First-principles data

* sodium fluoride (100) [Fm-3m] deposited on copper aluminum disulfide (101) [I-42d]: r²SCAN+rVV10 with HSE06 band edges ΔEv (NaF relative to CuAlS2) -4.30 eV, ΔEc (NaF relative to CuAlS2) 1.41 eV
* I-42d CdGeAs2(110) on I-42d CdSiAs2(110): r²SCAN+rVV10 with HSE06 band edges ΔEv (CdGeAs2 relative to CdSiAs2) 0.270 eV, ΔEc (CdGeAs2 relative to CdSiAs2) -0.729 eV
* magnesium iodide (0001) [P-3m1] deposited on copper(I) iodide (110) [F-43m]: r²SCAN+rVV10 with HSE06 band edges ΔEv (MgI2 relative to CuI) -1.25 eV, ΔEc (MgI2 relative to CuI) 0.328 eV
* titanium dioxide (100) [P42/mnm] deposited on barium disilicate (100) [Pnma]: r²SCAN+rVV10 with HSE06 band edges ΔEv (TiO2 relative to BaSi2O5) -1.76 eV, ΔEc (TiO2 relative to BaSi2O5) -5.07 eV
* silicon(110) [Fd-3m] deposited on Ba3P2O8(0001) [R-3m]: r²SCAN+rVV10 with HSE06 band edges ΔEv (Si relative to Ba3P2O8) 0.490 eV, ΔEc (Si relative to Ba3P2O8) -5.45 eV
* sodium selenide (110) [Fm-3m] deposited on arsenic triselenide (010) [P21/c], coincidence cell 2: r²SCAN+rVV10 with HSE06 band edges ΔEv (Na2Se relative to As2Se3) -0.326 eV, ΔEc (Na2Se relative to As2Se3) 0.656 eV
* lead sulfide (100) [Fm-3m] deposited on rubidium hydride (100) [Fm-3m], coincidence cell 2: r²SCAN+rVV10 with HSE06 band edges ΔEv (PbS relative to RbH) 0.738 eV, ΔEc (PbS relative to RbH) -2.72 eV
* germanium telluride (100) [Fm-3m] deposited on gallium antimonide (110) [F-43m]: r²SCAN+rVV10 with HSE06 band edges ΔEv (GeTe relative to GaSb) 0.122 eV, ΔEc (GeTe relative to GaSb) -0.211 eV
* tin sesquisulfide (101) [Pnma] deposited on aluminum phosphide (110) [F-43m]: r²SCAN+rVV10 with HSE06 band edges ΔEv (Sn2S3 relative to AlP) 0.935 eV, ΔEc (Sn2S3 relative to AlP) -0.106 eV
* magnesium bromide (0001) [P-3m1] deposited on magnesium antimonide (0001) [P-3m1]: r²SCAN+rVV10 with HSE06 band edges ΔEv (MgBr2 relative to Mg3Sb2) -4.62 eV, ΔEc (MgBr2 relative to Mg3Sb2) 0.318 eV
* Fm-3m CaSe(100) on R-3m KHoS2(10-14): r²SCAN+rVV10 with HSE06 band edges (remark: 4f levels left out) ΔEv (CaSe relative to KHoS2) 0.644 eV, ΔEc (CaSe relative to KHoS2) 0.311 eV
* boron nitride (0001) [P63/mmc] deposited on SrZn2As2(0001) [P-3m1]: r²SCAN+rVV10 with HSE06 band edges ΔEv (BN relative to SrZn2As2) -2.38 eV, ΔEc (BN relative to SrZn2As2) 2.05 eV
* gallium selenide (0001) [P-6m2] deposited on bismuth oxysulfide (110) [Pnnm]: r²SCAN+rVV10 with HSE06 band edges ΔEv (GaSe relative to Bi2O2S) -0.318 eV, ΔEc (GaSe relative to Bi2O2S) 0.126 eV
* VFeSb(110) [F-43m] deposited on indium nitride (11-20) [P63mc]: r²SCAN+rVV10 with HSE06 band edges ΔEv (VFeSb relative to InN) 0.699 eV, ΔEc (VFeSb relative to InN) 1.46 eV
* magnesium oxide (100) [Fm-3m] deposited on copper aluminum ditelluride (001) [I-42d]: r²SCAN+rVV10 with HSE06 band edges ΔEv (MgO relative to CuAlTe2) -0.663 eV, ΔEc (MgO relative to CuAlTe2) 3.92 eV
* Pmc21 AlGaN2(100) [wurtzite (11-20)] on Cm InGa3N4(010) [wurtzite (11-20)]: r²SCAN+rVV10 with HSE06 band edges ΔEv (AlGaN2 relative to InGa3N4) -0.794 eV, ΔEc (AlGaN2 relative to InGa3N4) 1.41 eV
* Pm-3m BaSnO3(100) on P21/c As2Se3(010): r²SCAN+rVV10 with HSE06 band edges ΔEv (BaSnO3 relative to As2Se3) -1.08 eV, ΔEc (BaSnO3 relative to As2Se3) -0.459 eV
* ScAlN2(010) [Pmc21] [wurtzite (10-10)] deposited on barium zirconate (110) [Pm-3m]: r²SCAN+rVV10 with HSE06 band edges ΔEv (ScAlN2 relative to BaZrO3) 2.04 eV, ΔEc (ScAlN2 relative to BaZrO3) 1.57 eV
* alumina(0001) [R-3c] deposited on gallium arsenide (111)A [F-43m], coincidence cell 2: r²SCAN+rVV10 with HSE06 band edges ΔEv (Al2O3 relative to GaAs) -4.23 eV, ΔEc (Al2O3 relative to GaAs) 2.66 eV [experimental value: the interface of GaAs with Al2O3: valence band offset 3.67 eV (GaAs's edge is the higher, film, HR-XPS core-level), conduction band offset 2.09 eV (Al2O3's edge is the higher, (100) face, ALD film on S-passivated n-GaAs, XPS and energy loss)]
* barium zirconate (110) [Pm-3m] deposited on zinc metatitanate (10-14) [R-3]: r²SCAN+rVV10 with HSE06 band edges ΔEv (BaZrO3 relative to ZnTiO3) 0.119 eV, ΔEc (BaZrO3 relative to ZnTiO3) 0.0370 eV
* Pm-3m K3OI(110) on P63mc AlN(11-20): r²SCAN+rVV10 with HSE06 band edges ΔEv (K3OI relative to AlN) 3.69 eV, ΔEc (K3OI relative to AlN) 0.400 eV
* barium tungstate (101) [I41/a] deposited on cadmium selenide (10-10) [P63mc]: r²SCAN+rVV10 with HSE06 band edges ΔEv (BaWO4 relative to CdSe) -2.16 eV, ΔEc (BaWO4 relative to CdSe) 2.60 eV
* calcium selenide (100) [Fm-3m] deposited on germanium telluride (100) [Fm-3m]: r²SCAN+rVV10 with HSE06 band edges ΔEv (CaSe relative to GeTe) -1.62 eV, ΔEc (CaSe relative to GeTe) 0.949 eV
* scandium fluoride (110) [Pm-3m] deposited on boron arsenate (100) [I-4]: r²SCAN+rVV10 with HSE06 band edges ΔEv (ScF3 relative to BAsO4) -0.760 eV, ΔEc (ScF3 relative to BAsO4) 1.29 eV
* strontium yttrium oxide (001) [Pnma] deposited on rubidium hydride (110) [Fm-3m]: r²SCAN+rVV10 with HSE06 band edges ΔEv (SrY2O4 relative to RbH) -1.41 eV, ΔEc (SrY2O4 relative to RbH) -0.00829 eV
* Fm-3m NaBr(100) on F-43m CuI(100): r²SCAN+rVV10 with HSE06 band edges ΔEv (NaBr relative to CuI) -2.57 eV, ΔEc (NaBr relative to CuI) 0.211 eV
* I4/mmm La2O2Te(101) on P42/mnm ZnF2(110): r²SCAN+rVV10 with HSE06 band edges ΔEv (La2O2Te relative to ZnF2) 6.14 eV, ΔEc (La2O2Te relative to ZnF2) 2.60 eV
* yttrium nitride (100) [Fm-3m] deposited on ScAlN2(010) [Pmc21] [wurtzite (10-10)]: r²SCAN+rVV10 with HSE06 band edges ΔEv (YN relative to ScAlN2) 0.530 eV, ΔEc (YN relative to ScAlN2) -2.62 eV
* 4H silicon carbide (10-10) deposited on copper gallium oxide (11-20) [R-3m]: r²SCAN+rVV10 with HSE06 band edges ΔEv (SiC relative to CuGaO2) -0.367 eV, ΔEc (SiC relative to CuGaO2) 0.334 eV
* P-3m1 MgI2(0001) on I4/m Ga2Te5(100): r²SCAN+rVV10 with HSE06 band edges ΔEv (MgI2 relative to Ga2Te5) -0.749 eV, ΔEc (MgI2 relative to Ga2Te5) 1.89 eV
* gallium arsenide (110) [F-43m] deposited on zinc aluminate (110) [Fd-3m]: r²SCAN+rVV10 with HSE06 band edges ΔEv (GaAs relative to ZnAl2O4) 3.46 eV, ΔEc (GaAs relative to ZnAl2O4) -1.27 eV
* zinc telluride (110) [F-43m] deposited on cuprous chromite (1-102) [R-3m], coincidence cell 2: r²SCAN+rVV10 with HSE06 band edges ΔEv (ZnTe relative to CuCrO2) 0.762 eV, ΔEc (ZnTe relative to CuCrO2) -0.465 eV